DFT results

1. AlMo3O6 in Pna21: r2SCAN ρ 6.41 g/cm³, E_hull (compound itself excluded from the hull) 119 meV per atom, E_coh per atom 5.89 eV/atom, N(E_F) 0.10 per eV per atom
2. tetragonal hafnium oxide, gap: HSE06, wavelength: 589, thickness: 500: r2SCAN calculated Kane energy at the minimum direct band gap 2.75 eV
3. YZrO2N in Ibca: r2SCAN calculated VBM–CBM gap 2.61 eV
4. Ba3Ti6Ta2O21 in P63/mcm: r2SCAN γ at τ_max 14 %, (001)[100] ideal shear strength 9.8 GPa
5. SiBAsO6 in P1: diffusion Monte Carlo on cohesion (with LDA's fixed nodes, against r²SCAN+rVV10) DMC correction to the cohesive energy -0.04 eV/atom
6. CuHfTaTe5 in C2/m, spin polarisation off: r²SCAN+rVV10 ρ 7.73 g/cm³, E_coh per atom 4.50 eV/atom, N(E_F) 0.145 per eV per atom
7. Fe2PdS4 in P21/c: r²SCAN+rVV10 formation enthalpy -0.44 eV/atom
8. ScPt in Cmcm: r2SCAN net spin moment 0.00 μB per atom
9. Pt2Al3Si in Pn-3m, (110) surface: r2SCAN E_surf 1.54 J m⁻²
10. CuBi in Cmcm: optB86b-vdW net spin moment 0.00 μB per atom
11. MgSbO(PO4) in C2/c: r²SCAN+U+rVV10 formation enthalpy -2.42 eV/atom
12. BiFe2SbO6 in Cmc21: HSE06 mean AM spin splitting at the HSE06 level 0.062 eV
13. Mn2Pd5Au5 in C2/m: r2SCAN ρ 14.12 g/cm³, E_hull (compound itself excluded from the hull) 10 meV per atom, E_coh per atom 3.97 eV/atom, N(E_F) 0.29 per eV per atom
14. Y4MoFe7Si8 in C2: r2SCAN formation enthalpy -0.56 eV/atom
15. Cs4CuAlTe4 in I222: r2SCAN bulk modulus K 15 GPa
16. Na7BiSn2O10 in C2: HSE06 calculated VBM–CBM gap 2.06 eV
17. LaTiAs2 in P-3m1: r²SCAN+rVV10 formation enthalpy -1.20 eV/atom
18. Ni3CuGeSi3 in Pm: r²SCAN+rVV10 formation enthalpy -0.27 eV/atom
19. Cs2GeSi in Ibca: r2SCAN ρ 3.97 g/cm³, E_hull (compound itself excluded from the hull) 19 meV per atom, E_coh per atom 2.70 eV/atom
20. Sr2Ca2Fe6Ru2GeSi7 in P4mm: r2SCAN ρ 5.11 g/cm³, E_coh per atom 4.63 eV/atom, N(E_F) 0.383 per eV per atom
21. perovskite CaMoO3: HSE06 net spin moment 0.00 μB per atom
22. Hf5C2 in R-3m: r2SCAN ρ 12.84 g/cm³, E_coh per atom 7.34 eV/atom, N(E_F) 0.378 per eV per atom
23. Pt3Si in I4/mcm: r2SCAN ρ 17.29 g/cm³, E_hull (compound itself excluded from the hull) 109 meV per atom, E_coh per atom 5.92 eV/atom, N(E_F) 0.19 per eV per atom [experiment: Pt3Si (phase not stated): density = 17.549 g/cm³ (X-ray)]
24. Mn4Ga3Ge in R3: r2SCAN ρ 7.08 g/cm³, E_hull (compound itself excluded from the hull) 91 meV per atom, E_coh per atom 3.29 eV/atom, N(E_F) 0.64 per eV per atom